First-principles data

At the r2SCAN level, AlC2Hf (space group P4/mmm, No. 123) (+2.4% uniaxial deformation along [001], cell otherwise fixed) shows a near-Fermi-level density of states (DOS, window half-width ≈ 0.2 eV) of 0.590 states/eV per atom, a mean carrier speed at the Fermi energy of 4.470 10⁵ m/s, an E(ε) − E(0) of 6.357 meV per atom and a longitudinal stress in uniaxial tension (+) or compression (−) of 7.580 GPa.

At the SCAN0 level, Mg3O4Zn (space group C2/m, No. 12) (under biaxial strain of -0.8% in the (010) plane) shows a calculated Eg^dir of 6.917 eV.